Calculated properties

O2 interstitial in amorphous In2O3, averaged over sites lining the voids; DD-PBE0 (remark: a learned potential made the glass; not checked against measurements, and a related check on crystals missed); (2-/0) defect level below the bottom of the conduction band: 0.53 eV; (-/0) defect level below the bottom of the conduction band: 0.64 eV; (2-/-) defect level below the bottom of the conduction band: 0.42 eV
HfO2 with the monoclinic P21/c structure and dual cation substitution by Si (3.12%) and Sn (3.12%), no applied stress, one SQS realization with cell contents Hf30SiSnO64; HSE06; εr^S (static, mean): 16.9; smallest principal component of the clamped static dielectric tensor: 14.3; intermediate principal static dielectric constant (strain-clamped): 17.1; highest principal static relative permittivity at constant strain: 19.3
gas-phase reaction VCp2 → VCp + Cp; ωB97M(2)//PBE0-D3(BJ) (remark: not checked against measurements); bond-breaking enthalpy at 298 K: 508.3 kJ/mol
gas-phase reaction CoCp(CO)2 + Si(OH)4 → Co(OSi(OH)3)(CO)2 + CpH, second reactant: a molecular model of a silanol, in a model with no Si-H; surface modeled: silica; PW6B95-D3(BJ)//ωB97X-D3(BJ) (remark: not checked against measurements; the new group bends back onto the metal, which a surface may not allow); H(products) − H(reactants) at 298 K: 91.5 kJ/mol
methylated amorphous SiO2 with 2.8 × 10¹⁴ Si-CH3/cm² and 1.4 × 10¹⁴ OH/cm² (SiOCH model), reaction EtOH → OEt* + H* (by O-H scission, opening one of the surface's Si-O bonds; EtOH = ethanol), 1.45 nm² periodic slab, gas held at 10 Pa; transition-state theory on ωB97M-V//r²SCAN+rVV10 (remark: r2SCAN+rVV10 missed its lab check on sticking probabilities; one patch of a glass that a learned potential made; the slab may have a lower form); Arrhenius activation energy of the reaction from the adsorbed state at 250 °C: 0.87 eV; common logarithm of the forward reaction rate coefficient (per second, from the adsorbed state) at 250 °C: 3.3; log10 of the back-reaction rate constant in s⁻¹ at 250 °C: 3.2; base-10 logarithm of the per-site forward rate in s⁻¹ at 250 °C, assuming no reverse reaction: -2.3
pair of neutral Mo and Cs atoms in vacuum, lowest-energy state found, with respect to the isolated atoms; scalar-relativistic Hartree-Fock (remark: not checked against measurements); interaction energy at a separation of 0.35 Å: 8748.6 eV; interaction energy at a separation of 0.4 Å: 6032.6 eV; interaction energy at a separation of 0.45 Å: 4354.6 eV; interaction energy at a separation of 0.5 Å: 3243.3 eV; interaction energy at a separation of 0.6 Å: 1866.1 eV; interaction energy at a separation of 0.7 Å: 1088.6 eV
reaction Ti(N(CH3)2)2(NH3)Cl2* → Ti(N(CH3)2)2Cl2* + NH3* on N/Ti-terminated TiN(100); harmonic transition-state theory on optB88-vdW//rev-vdW-DF2 (remark: the same calculation in rev-vdW-DF2 missed its lab check on barriers); decadic logarithm of the forward rate coefficient in s⁻¹ at 200 °C: 0.7; decadic logarithm of the forward rate coefficient in s⁻¹ at 300 °C: 2.9; decadic logarithm of the forward rate coefficient in s⁻¹ at 400 °C: 4.5; lg(k_rev/s⁻¹) at 300 °C, site-normalised, unit coverages: 3.3
amorphous HfO2 on an amorphous InGaZn4O7 substrate, Hf atom (bonded to 5 O at 2.00 to 2.29 Å and 1 F at 2.12 Å; bonded to the added F; 0.4 Å into the amorphous HfO2 from the interface) at an O vacancy with added F (charge +1; 0.3 Å into the amorphous InGaZn4O7 from the interface) in a stack; r²SCAN ΔSCF on HSE06 geometries (remark: atoms' shifts narrowly missed their lab check; one small model of the interface; the frozen core made Hf's shifts 21% too large in test molecules); XPS binding-energy shift of Hf 4f from the same atom's defect-free value: 0.47 eV
underdense amorphous InGaZnO4 of density 5.53 g/cm³, Ga atom (bonded to 4 O; 3.72 Å from the defect) at interstitial H (charge -1; as H on metal; nearest metals Zn at 1.8 Å, In at 1.9 Å, Ga at 2.6 Å, Zn at 2.7 Å and Ga at 3.4 Å); r2SCAN (remark: not checked against measurements; a learned potential made the glass; usually not the lowest form at this charge; without the cell's charged background, about 0.2 eV higher per unit of positive charge; with the core hole its sign may differ); initial-state gallium 1s core-electron binding energy minus its mean value in the film without defects: 0.15 eV; initial-state gallium 1s core-electron binding energy minus that of the same atom without the defect: -0.13 eV
monoclinic (P21/c) ZrO2 with Sc on 6.25% of the cation sites and Nb on 6.25% of the cation sites, stress-free, one quasi-random Zr28Sc2Nb2O64 cell; HSE06 on r²SCAN+rVV10 geometries (remark: not checked against measurements); relative energy with respect to the ferroelectric Pca2_1 phase: -61.3 meV per formula unit
B in place of one Ta atom 3.3 Å below the Si-terminated TaSi2(10-12) surface, B relaxes off the site; BEEF-vdW on rescaled rev-vdW-DF2 geometries (remark: the same calculation in rev-vdW-DF2 missed its lab check on pure metals; metastable, as the impurity lies lower away from the site; reference state: metastable, as the impurity lies lower away from the site); E_seg (vs. equivalent site 4.2 Å deep, negative when this site is preferred): -0.99 eV
M-phase (P21/c) Hf0.5Zr0.5O2 (-111) film with 3 layers of metal ions and vacuum on both sides, interleaved Hf and Zr atomic planes, adsorbate-free; HSE06 on r²SCAN+rVV10 geometries (remark: not checked against measurements; the k-mesh can miss a band edge); electron affinity E_vac − EC (bulk EC, avg. of both faces): 2.54 eV
VSi2 in P6222, interstitial O; PBEsol + defect scattering theory (remark: not checked against measurements; only the initial slope, as a whole at.% may add far less); direction-averaged residual resistivity per atomic percent in the dilute limit: 45.8 μΩ cm per at.%
gas-phase reaction GaCpMe2 → GaCpMe + Me; CCSD(T)//PBE0-D3(BJ) (remark: not checked against measurements); bond-breaking enthalpy at 298 K: 309.1 kJ/mol
a-Al2O3 slab with 7.2 surface OH per nm², reaction OH* + benzotriazole → C6H4N3* + H2O, simulation cell cross-section 1.11 nm²; r²SCAN+rVV10 (remark: one patch of a glass that a learned potential made; other bonds change too; the slab has a lower form); Bader partial charge on the reacting O atom in the transition-state structure: -1.34 e; Bader partial charge on the reacting H atom in the transition-state structure: 0.59 e
pair of neutral Zn and Nb atoms in vacuum, b = 0 trajectory on the lowest electronic state found, as a function of relative translational energy; scalar-relativistic LDA (remark: not checked against measurements); apsis of the collision at 1 eV: 1.972 Å; apsis of the collision at 3 eV: 1.825 Å; apsis of the collision at 10 eV: 1.586 Å; apsis of the collision at 30 eV: 1.330 Å; apsis of the collision at 100 eV: 1.055 Å; apsis of the collision at 300 eV: 0.820 Å